With transition-state theory on ωB97M-V//r2SCAN+rVV10 (no better than guessing on published processes), we obtain for the initial uptake of SiH2I2 with no inhibitor on Si(100)-(2×1), with one H on each dimer atom versus methylated amorphous SiO2 (a model of SiOCH), with 2.8 Si-CH3 and 1.4 OH per nm² (precursor at 10 Pa) (remark: r2SCAN+rVV10 missed its lab check on sticking probabilities; first steps on ideal surfaces, not a film's selectivity; one patch of a glass that a learned potential made; the limits are for a further step that takes 1 s or no time; the slab may have a lower form; this approach missed its lab check on selectivity; uptake on H-terminated Si is rough) a lower-bound log10 uptake selectivity (rate on H-terminated Si over rate on SiOCH) at 250 °C of -7.0, a lower-bound log10 uptake selectivity (rate on H-terminated Si over rate on SiOCH) at 400 °C of -5.0, a lower-bound log10 uptake selectivity (rate on H-terminated Si over rate on SiOCH) at 550 °C of -3.8, an upper bound on log10 of the ratio of the uptake rate on H-terminated Si to that on SiOCH at 250 °C of -5.5, an upper bound on log10 of the ratio of the uptake rate on H-terminated Si to that on SiOCH at 400 °C of -3.9 and an upper bound on log10 of the ratio of the uptake rate on H-terminated Si to that on SiOCH at 550 °C of -2.8.